Calculated properties

Ag2NO3Br (Pnma)
functional: r²SCAN
number of electrons in occupied 2p states per O atom: 4.5
occupied O 2p band centre relative to the VBM: -4.44 eV

C15H9Br2NO3 (P-1)
functional: r²SCAN+rVV10
number of electrons in occupied 2p states per N atom: 1.8
occupied N 2p band centre relative to the VBM: -8.10 eV
number of electrons in occupied 4p states per Br atom: 5.0
occupied Br 4p band centre relative to the VBM: -2.42 eV

Sc2CAs (P6_3/mmc)
functional: r²SCAN
number of electrons in occupied 3d states per Sc atom: 1.7
number of electrons in occupied 2p states per C atom: 3.5
band center ε_2p − E_F of occupied C states: -1.74 eV
number of electrons in occupied 4s states per As atom: 1.7
band center ε_4s − E_F of occupied As states: -10.64 eV
number of electrons in occupied 4p states per As atom: 3.8

Ga4Ir2CoCa (R-3m)
functional: r²SCAN
number of electrons in occupied 4p states per Ga atom: 2.3
band center ε_4p − E_F of occupied Ga states: -3.89 eV

TlCs3Te2O8 (P-3m1)
functional: r²SCAN
number of electrons in occupied 5s states per Te atom: 0.7
occupied Te 5s band centre relative to the VBM: -8.11 eV
number of electrons in occupied 5p states per Te atom: 1.4
occupied Te 5p band centre relative to the VBM: -3.94 eV
number of electrons in occupied 2p states per O atom: 5.0
occupied O 2p band centre relative to the VBM: -1.65 eV

Ga2Pt2NiFeTi2 (P-4m2)
functional: r²SCAN
number of electrons in occupied 3d states per Ti atom: 2.9
band center ε_3d − E_F of occupied Ti states: -2.69 eV
number of electrons in occupied 3d states per Fe atom: 6.9
band center ε_3d − E_F of occupied Fe states: -2.03 eV
number of electrons in occupied 3d states per Ni atom: 8.9
band center ε_3d − E_F of occupied Ni states: -1.90 eV

Pd2YEu (Amm2)
functional: r²SCAN
number of electrons in occupied 5d states per Eu atom: 1.7
band center ε_5d − E_F of occupied Eu states: -2.36 eV
number of electrons in occupied 4f states per Eu atom: 6.8
band center ε_4f − E_F of occupied Eu states: -0.35 eV
number of electrons in occupied 4d states per Y atom: 1.7
band center ε_4d − E_F of occupied Y states: -2.26 eV

Ag5TeO4 (C2/m)
functional: r²SCAN
number of electrons in occupied 4d states per Ag atom: 9.9
band center ε_4d − E_F of occupied Ag states: -4.03 eV
number of electrons in occupied 5s states per Te atom: 0.8
band center ε_5s − E_F of occupied Te states: -11.60 eV
number of electrons in occupied 5p states per Te atom: 1.3
band center ε_5p − E_F of occupied Te states: -7.54 eV

GaPtCu2 (P4/mmm)
functional: r²SCAN
number of electrons in occupied 3d states per Cu atom: 9.7
band center ε_3d − E_F of occupied Cu states: -3.29 eV
number of electrons in occupied 5d states per Pt atom: 9.1
band center ε_5d − E_F of occupied Pt states: -4.00 eV
number of electrons in occupied 4s states per Ga atom: 1.3
band center ε_4s − E_F of occupied Ga states: -7.53 eV

HfZrC (P3m1)
functional: r²SCAN
number of electrons in occupied 5d states per Hf atom: 2.9
band center ε_5d − E_F of occupied Hf states: -2.22 eV
number of electrons in occupied 4d states per Zr atom: 2.9
band center ε_4d − E_F of occupied Zr states: -2.10 eV
number of electrons in occupied 2p states per C atom: 3.3
band center ε_2p − E_F of occupied C states: -3.31 eV

FeCoGa2 (I4/mmm)
functional: r²SCAN
number of electrons in occupied 3d states per Fe atom: 6.9
band center ε_3d − E_F of occupied Fe states: -2.61 eV
number of electrons in occupied 3d states per Co atom: 8.0
band center ε_3d − E_F of occupied Co states: -1.91 eV
number of electrons in occupied 4s states per Ga atom: 1.1
band center ε_4s − E_F of occupied Ga states: -7.90 eV

Ni12BaB6 (R-3m)
functional: r²SCAN
number of electrons in occupied 5p states per Ba atom: 6.0
band center ε_5p − E_F of occupied Ba states: -12.91 eV
number of electrons in occupied 3d states per Ni atom: 8.8
band center ε_3d − E_F of occupied Ni states: -2.40 eV
number of electrons in occupied 2p states per B atom: 2.8
band center ε_2p − E_F of occupied B states: -4.44 eV